First-principles data

When a slab model of the (001) surface of scandium nitride Sc2N (about 7 Å thick, with Ti for the outermost Sc) is calculated with PBEsol, the work function is 3.17 eV.